compound  space group  system  functional  remark  result
single Y atom on freestanding monolayer 1H-WS2 with one W and three adjacent S atoms removed from the upper face  -  where it lands from above, in a periodic sheet of 77 atoms  HSE06+rVV10 on r²SCAN+rVV10 geometries  -  highest occupied molecular orbital (HOMO) energy with respect to the vacuum on the atom's side of the sheet -5.60 eV; LUMO energy referenced to vacuum at the atom-bearing face -4.93 eV
heavily carbon-doped SiGe (F-43m, 1.5×10²¹ dopant atoms/cm³ on 6.25% of the germanium sites)  -  ordered alloy, periodic array of neutral dopants, at the undoped r2SCAN lattice, site symmetry -43m  DFT-r2SCAN  not checked against measurements  mean nearest-neighbour distance of carbon 2.033 angstrom; off-site displacement of the carbon atom 0.00 angstrom; average first-shell distance around the replaced atom in the undoped lattice 2.402 angstrom
interface between Si4O5N2 and Si(001)  -  Si dangling bond (backed by three Si, a centre of the Pb family) near the interface, 0.9 Å into the Si from interface 1, total charge 0, reaction: Si-H + HF → Si-F + H2  RPBE + transition-state theory with a kT/h prefactor  one path at one site in one model; the reactants have a lower arrangement; not checked against measurements  log10 of the ZPE-corrected forward rate constant in s⁻¹ at 125 °C 0.3; log10 of the ZPE-corrected forward rate constant in s⁻¹ at 400 °C 5.7
O at the (20-21)[1-210] symmetric tilt grain boundary in hcp Ru  -  one solute atom per 0.72 nm²  RPBE  the same calculation in r2SCAN missed its lab check  segregation energy from interstitial solution in bulk ruthenium to the energetically most favourable site (negative if bound) -1.06 eV
polar orthorhombic (Pca21) Hf0.5Zr0.5O2 with Mn on 3.12% of the cation sites and compensating vacancies on 1.56% of the O sites  -  stress-free, one quasi-random Zr16Hf15MnO63 cell  r²SCAN+rVV10  -  mass density ρ 8.046 g/cm3; effective phonon frequency of the polar modes 306 cm-1
the gas-phase reaction LiH → Li + H  -  -  CCSD(T)//PBE0-D3(BJ)  not checked against measurements  reaction enthalpy for bond cleavage at 298 K 238.1 kJ mol⁻¹
H-terminated Si0.5Ge0.5(100)-(2×1) (one H per dimer atom)  -  band of the bend of SiH bonded to three Ge (2 modes per cell) at the reacting site before the step Si-H* + HfCl4 → Si-HfCl3* + HCl, 1.2 nm² cell  rev-vdW-DF2  not checked against measurements; one random arrangement of the alloy  I_IR per cell (E ⊥ surface) 0.2 km/mol
t-phase (P42/nmc) Hf0.25Zr0.75O2 with an uncompensated O-vacancy concentration of 4.69% of O sites  -  stress-free, one quasi-random Zr24Hf8O61 cell  r²SCAN+rVV10  not checked against measurements  tr(ε_∞)/3 5.79
silicon(IV) oxide (SiO2)  -  O PKA, α-quartz structure, bonded to 2 Si, 180-atom cell at 0 K, kicked about 3° off the line of one of its bonds, away from that neighbour, 43° from pointing at a bonded neighbour, 109° from the c axis, on a line that passes 1.1 Å from the Si atom 1.2 Å ahead, one trajectory after a recoil of 18.8 eV  HSE06 on r²SCAN geometries  not checked against measurements  stored defect energy after relaxation 8.75 eV
AlN  P63mc  In on Al's site at the threading screw (c-type) dislocation, Burgers vector [0001], line along [0001], lowest core structure found, one defect per 10.0 Å of line  DFT-r2SCAN  -  In nearest-neighbour distance at the dislocation core (q = 0) 2.26 angstrom; Löwdin Q(In), core site, charge state 0 1.03 e; separation between the most favourable binding site and the centre of the dislocation core in charge state 0 1.9 angstrom; excess Voronoi volume of its most stable site in the clean dislocation core, for charge state 0 18.8 %
substitutional molybdenum on an nickel site in a-Ni50Zr50  -  mean over sites  RPBE on r²SCAN geometries  not checked against measurements; a learned potential made the glass; only 1 site gave a value; sites were chosen for an easy hop of the host's atom  vacancy binding energy, E_b, with a neighbouring Ni vacancy (positive if attractive) -0.20 eV; energy barrier for hopping into an adjacent Ni vacancy 0.54 eV
amorphous mixed oxide of indium, gallium and zinc in the atomic proportions 4:2:3  -  O atom (bonded to 2 Ga and 1 Zn; 3.68 Å from the defect) at an O vacancy holding two H (charge 0; as two H on metals; the missing O was bonded to 4 In; nearest metals In at 2.1 Å, In at 2.2 Å, In at 2.6 Å, In at 2.6 Å and In at 3.3 Å)  LAK on r²SCAN geometries  such values missed their lab check; a learned potential made the glass  ¹⁷O quadrupole coupling C_Q (eQV_zz/h) 5.46 MHz
hexagonal Sc7P3  #186  -  rev-vdW-DF2  -  shortest phosphorus-scandium distance 2.620 angstrom; nearest-neighbour Sc-Sc distance 2.985 angstrom
gas-phase reaction MoOBr4 → MoBr4 + O  -  -  a collision-limit estimate on CCSD(T)//PBE0-D3(BJ)  not checked against measurements  log10(k∞,max/s⁻¹) at 200 °C -32.2; log10(k∞,max/s⁻¹) at 300 °C -23.7; log10(k∞,max/s⁻¹) at 400 °C -17.7
the reaction Rh(CH2CHCH2)(CO)* → Rh(CH2CHCH2)* + CO* on Rh(211)  -  -  optB88-vdW//rev-vdW-DF2  the same calculation in rev-vdW-DF2 missed its lab check; the saddle is mainly another motion than the bond's breaking  E_TS − E_IS, with the adsorbed reactant as initial state 0.41 eV
surface reaction Co(CH2CHCH2)(CO)3(ads) + H(ads) → Co(CO)3(ads) + CH3CHCH2(ads) on Co/Si-terminated CoSi(100)  -  -  harmonic transition-state theory on RPBE//rev-vdW-DF2  the saddle is only one stage's, and another may be higher; DFT didn't follow the whole path  log10 of the forward rate constant in s⁻¹ at 200 °C, per site at unit coverages 7.0; log10 of the forward rate constant in s⁻¹ at 300 °C, per site at unit coverages 8.2; log10 of the forward rate constant in s⁻¹ at 400 °C, per site at unit coverages 9.1; log10 of the backward rate constant in site⁻¹ s⁻¹ at 300 °C and unit coverages -11.5
4H-carborundum  -  Sn substituting for Si (SnSi), on the 2b site with 4 C neighbours at a mean 1.89 Å  DFT-HSE06  -  d_NN(Sn–C) at q = 0 2.08 angstrom; Sn off-site displacement, q = 0 0.01 angstrom
rutile germanium oxide  #136  interstitial B atom (B_i)  DD-RSH-CAM  a lower state may be missing; this method missed its lab check  most positive thermodynamically stable charge state 3 e; lowest stable defect charge state 0.00 e
a free-standing (-111) film of 5 cation layers cut from monoclinic (P21/c) HfO2  -  with 4 × (O added as a peroxide) on each face per 44 Å² cell  one-shot HSE06 on r²SCAN+rVV10 orbitals and geometries  not checked against measurements; the k-mesh can miss a band edge  ionisation potential averaged over the two faces 8.34 eV; electron affinity E_vac − E_C (avg. of both sides) 3.86 eV; calculated VBM–CBM gap (counting any surface states) 4.48 eV
substrate-free Hf0.5Zr0.5O2 film 3 cation layers thick, cut parallel to the (010) plane of the monoclinic P21/c crystal  -  Hf and Zr in alternate planes, bare  r²SCAN+rVV10  not checked against measurements; it may have no barrier to the lower form; only metastable; the k-mesh can miss a band edge  IE (higher-E_vac face) 7.65 eV; IP (surface with the lower vacuum level) 7.29 eV; electron affinity χ on the side with the higher vacuum level 3.59 eV; electron affinity relative to the lower of the film's two vacuum levels 3.23 eV; calculated VBM–CBM gap (counting any surface states) 4.07 eV
SrAl2H2  P-3m1  r2SCAN structure  r²SCAN + SOC  -  G/A (ballistic) across (0001) 0.0483 ×10¹⁵ S/m²; G/A (ballistic) across (10-10) 0.0592 ×10¹⁵ S/m²; G/A (ballistic) across (11-20) 0.0590 ×10¹⁵ S/m²; G/A (ballistic) across (10-11) 0.0553 ×10¹⁵ S/m²
amorphous In-Ga oxide (In:Ga = 3:1)  -  O atom (bonded to 4 In; 3.97 Å from the defect) at interstitial H (charge -1; as H on metal; nearest metals Ga at 1.5 Å, In at 2.3 Å, In at 2.5 Å, In at 3.3 Å and Ga at 3.4 Å)  HSE06 on r²SCAN geometries  such values missed their lab check; a learned potential made the glass; usually not the lowest form at this charge; includes a lasting rearrangement of the glass  ¹⁷O quadrupole coupling C_Q (eQV_zz/h) -1.58 MHz
gas-phase reaction V(OtBu)4 + NH3 → V(NH2)(OtBu)3 + tBuOH  -  -  transition-state theory on ωB97M(2)//PBE0-D3(BJ)  not checked against measurements; the barrier from the reactants' complex may be much higher  log10 k_eff (s⁻¹) per molecule at 100 Pa co-reactant pressure and 200 °C -7.5; log10 k_eff (s⁻¹) per molecule at 100 Pa co-reactant pressure and 300 °C -5.7; log10 k_eff (s⁻¹) per molecule at 100 Pa co-reactant pressure and 400 °C -4.5
layered hexagonal (held flat) ZnO with Cd on 16.7% of the cation sites  -  stress-free, one quasi-random Zn40Cd8O48 cell  r²SCAN+rVV10  -  mean atomic charge of Zn from Bader analysis 1.31 e; mean atomic charge of Cd from Bader analysis 1.24 e; mean atomic charge of O from Bader analysis -1.29 e
the gas-phase dissociative electron attachment e⁻ + Pd(OH) → Pd⁻ + OH  -  -  r²SCAN-D4//ωB97X-D3(BJ)  not checked against measurements  E_th (thermochemical, 0 K) 1.83 eV
fragmentation of an isolated Rh(O2CH)2 molecule into Rh(O2CH)⁻ and O2CH upon electron attachment  -  -  r²SCAN-D4//ωB97X-D3(BJ)  not checked against measurements; a ground state's spin is unsure  E_th (thermochemical, 0 K) 2.78 eV
clean Si0.75Ge0.25(001)-(2×1) surface, pseudomorphically strained to Si (−1.0% strain)  -  reaction PH3(g) → PH2* + H* (dissociative adsorption) at the two atoms of one dimer (bare Ge and bare Ge), 2.36 nm² cell  transition-state theory on rev-vdW-DF2//r²SCAN+rVV10  r2SCAN+rVV10 missed its lab check on barriers; one random arrangement of the alloy; the adsorbed state is at another site  log10 of the rate constant in s⁻¹ from the adsorbed state at 400 °C 4.6; log10 of the rate constant in s⁻¹ from the adsorbed state at 600 °C 6.4; log10 of the rate constant in s⁻¹ from the adsorbed state at 800 °C 7.6; log10 of the rate constant in s⁻¹ from the adsorbed state at 1000 °C 8.3
wurtzite Al0.67Sc0.33N alloyed with La at 8.33% of the cation sites  -  (0001) film at -3% biaxial strain, one quasi-random Al28Sc16La4N48 cell, single domain  DFT-r2SCAN  not checked against measurements  piezoelectric stress coefficient e33 1.63 C/m²; piezoelectric stress coefficient e31 -0.68 C/m²; piezoelectric stress coefficient e15 -0.68 C/m²; e31,f piezoelectric coefficient of a substrate-clamped film -1.43 C/m²
tetragonal (P42/nmc) Hf0.5Zr0.5O2 with Sc on 6.25% of the cation sites and compensating vacancies on 1.56% of the O sites  -  clamped to the polar phase's (111) plane at +2% biaxial strain, in its own lowest orientation, one quasi-random Hf15Zr15Sc2O63 cell  DFT (LDA)  the same calculation in r2SCAN+rVV10 missed its lab check; the tetragonal cell is distorted, and is tetragonal only on average  mean static k value at fixed strain 32.4; clamped static out-of-plane κ for a fourfold axis about 55° to the film normal 25.4; ε_min^S (static, smallest principal value) 20.7; intermediate principal value of the clamped static dielectric tensor 31.7; highest principal static k value at fixed strain 45.0
BMe3 adsorbed on a free monolayer of MoS2  -  coverage 0.72 per nm², intact  RPBE-D3//r²SCAN+rVV10  not checked against measurements  electronic adsorption energy ΔE_ads, exothermic negative -0.40 eV
beta-trisilicon tetranitride  -  interstitial Pt atom (Pt_i), net spin 1 μB at charge -1 and 0 μB at charge -2  DFT-r2SCAN  one charge is never the lowest (negative U)  ΔQ (-1/-2) 1.40 amu^½ Å; largest atom displacement on changing charge state, -1/-2 0.10 angstrom
gas-phase reaction NbF5 + H2 → NbHF4 + HF  -  -  transition-state theory on ωB97M-V//PBE0-D3(BJ)  not checked against measurements; the saddle lies below the separated products  log10 k_eff (s⁻¹) per molecule at 100 Pa co-reactant pressure and 200 °C -12.4; log10 k_eff (s⁻¹) per molecule at 100 Pa co-reactant pressure and 300 °C -9.5; log10 k_eff (s⁻¹) per molecule at 100 Pa co-reactant pressure and 400 °C -7.5